tetragonal CHN, at a pressure of 1 GPa / PBE0 / theoretical minimum direct band gap: 9.292 eV
MnCo5Zn6 (Cmmm, #65) / optPBE-vdW / net spin moment: 0.46 Bohr magnetons per atom
Na6AsPS8 (Pm, #6), uniaxial strain ∥ [001]: +2% / HSE06 / theoretical minimum direct band gap: 3.418 eV
Mn3Sn (Pm-3n, #223) / WC (remark: not the ground state) / near-Fermi-level density of states (DOS, window half-width ≈ 0.2 eV): 0.808 states/eV per atom / spin polarization near E_F: -46.01 % / maximum site-projected spin moment: 3.585 Bohr magnetons [expt.: Mn3Sn (phase not stated): ordered moment 3 μB (for Mn, approximate, non-collinear 120 degree order)]
C2H7N3S2 (P-1, #2) / SOGGA / theoretical minimum direct band gap: 1.472 eV
Mg4MnCd3S4Te4 (Cm, #8), uniaxial strain ∥ [010]: +1.5% / TASK / maximum site-projected spin moment: 4.548 Bohr magnetons
Cu4In3Sn3Sb2 (R3m), on the lattice of Au4In3Sn3Sb2 / HSE06 / near-Fermi-level density of states (DOS, window half-width ≈ 0.4 eV): 0.400 states/eV per atom
Ti4Ru3Cu (Fmmm) / BEEF-vdW / near-Fermi-level density of states (DOS, window half-width ≈ 0.4 eV): 0.637 states/eV per atom
RuSe2 (P42/mnm) / LDA (remark: doubtful: the average over energy may be far from the value at the Fermi level itself, and can even change the other way) / near-Fermi-level density of states (DOS, window half-width ≈ 0.2 eV): 0.464 states/eV per atom
RbKLu2P2O (I4mm, #107) / PBEsol / heat of formation: -1.51 eV/atom
PtPd3Co4 (I4/mmm, #139) / PET-OMat-S (machine-learned potential) / average volume per atom: 13.3 Å³/atom
Rb2TlScCl6 (P4/mmm, #123) / PET-OMAD-S (machine-learned potential) / average volume per atom: 31.9 Å³/atom
Cr2Hf2C3 (R3m, #160) / SG4 / average volume per atom: 11.2 Å³/atom
Cs5AuO2Te (P4/mmm, #123), under uniaxial strain of +1.5% in the [001] direction, other dimensions fixed / SCAN+rVV10 / theoretical bandgap energy: 1.24 eV
Ti3NbO8 (Cmmm, #65) / MACE-MPA-0 (machine-learned potential) / compression modulus: 225 GPa
Zr2GeSbTe2 (P-4m2, #115) / r2SCAN+D3(BJ) / theoretical bandgap energy: 0.00 eV
Cr2Te2BrI (Pmm2, #25), FM state / LDA (remark: doubtful: it includes the strain energy of another functional's geometry) / heat of formation: -0.37 eV/atom
La2CuIrAs2O2 (P-4m2, #115) / TM / near-Fermi-level density of states (DOS, window half-width ≈ 0.2 eV): 0.418 states/eV per atom
Ba3ZnAs2O (P4/mmm), at 2 GPa / HSE06 / strong-absorption onset (α = 10 μm⁻¹): 2.269 eV / reflectivity R(λ = 589 nm): 23.03 % / index of refraction at 589 nm: 2.790 / imaginary refractive index (589 nm): 0.369 / index of refraction at 193 nm: 1.790 / imaginary refractive index (193 nm): 1.532
Ba2Bi2O7 (C2/m, #12) / PBEsol / CBM effective mass: 0.55 m_0
AlGaNb2O8 (Cm) / GW (G₀W₀@r2SCAN) / theoretical minimum direct band gap: 5.824 eV
NpSn3 (P4/mmm, #123) / LDA / near-Fermi-level density of states (DOS, window half-width ≈ 0.4 eV): 1.753 states/eV per atom / maximum site-projected spin moment: 3.527 Bohr magnetons [expt.: NpSn3 (Pm-3m): ordered moment 0.28 μB (for Np)]
In3Al2N3As2 (Cm, #8) / PBEsol / reflectivity R(λ = 589 nm): 30.25 % / index of refraction at 589 nm: 3.369 / imaginary refractive index (589 nm): 0.480 / index of refraction at 193 nm: 1.807 / imaginary refractive index (193 nm): 2.120
V6CuTeSe (P-6, #174) / SevenNet-l3i5 (machine-learned potential) (remark: doubtful: it relaxed to a cell whose proportions differ from the given one's by over 8%) / elastic modulus C44: 52.38 GPa / ν_H: 0.383 / longitudinal acoustic velocity (polycrystalline average): 5.317 km s⁻¹ / polycrystalline transverse sound velocity: 2.316 km s⁻¹ / θ_D from elastic constants: 317.8 K